Calculated properties

D019 Fe3Ga, Sc dopant on a Ga site (Sc_Ga), site fraction 1/6
functional: DFT-r2SCAN
electronic density of states near the Fermi level (within about 0.4 eV): 0.623 states/eV per atom
spin polarization around the Fermi energy: -42.39 %
cell spin magnetic moment: 45.21 Bohr magnetons
largest single-site spin moment (m_max): 2.696 Bohr magnetons

Pd2PtTe6 (P-3m1), neutral interstitial C atom (C_i), 36-atom simulation cell
functional: vdW-DF3-opt1
electronic density of states near the Fermi level (within about 0.4 eV): 0.453 states/eV per atom

W3VS4Se4 (Cm), neutral W vacancy (site 1 of 3), 24-atom cell
functional: r2SCAN+D3(BJ)
electronic density of states near the Fermi level (within about 0.4 eV): 0.403 states/eV per atom

C6GeSi6Sn (Cm)
functional: r2SCAN+SOC
electronic density of states near the Fermi level (within about 0.4 eV): 0.073 states/eV per atom

C6Ta3TiV2 (P3m1), B dopant on a C site (B_C) (site 2 of 6), site fraction 1/24
functional: DFT-PBEsol
remark: doubtful: the cell isn't fully relaxed
electronic density of states near the Fermi level (within about 0.4 eV): 0.403 states/eV per atom

Al5Co2 (P6_3/mmc), Cu dopant on an Al site (Cu_Al) (next to 6 Al and 6 Co), site fraction 1/20
functional: DFT-HSE06
electronic density of states near the Fermi level (within about 0.4 eV): 0.286 states/eV per atom

Ba2Ni3P8Pd (P-4m2)
functional: OFR2
remark: doubtful
electronic density of states near the Fermi level (within about 0.4 eV): 0.355 states/eV per atom

Ba5Ga5Sn (P-6m2), Hg dopant on a Ga site (Hg_Ga) (3-fold site), site fraction 1/20
functional: HSE03
electronic density of states near the Fermi level (within about 0.4 eV): 0.313 states/eV per atom

Zr5BSn3 (P63/mcm)
functional: DFT-PBEsol
electronic density of states near the Fermi level (within about 0.4 eV): 0.614 states/eV per atom

Ir2La3 (R-3)
functional: TASK
electronic density of states near the Fermi level (within about 0.4 eV): 0.721 states/eV per atom

Hf3Si2 (P4/mbm), Sb dopant on a Si site (Sb_Si), site fraction 1/12
functional: DFT-r2SCAN
electronic density of states near the Fermi level (within about 0.4 eV): 0.595 states/eV per atom

In2LaS4 (Cmmm)
functional: WC
electronic density of states near the Fermi level (within about 0.4 eV): 0.163 states/eV per atom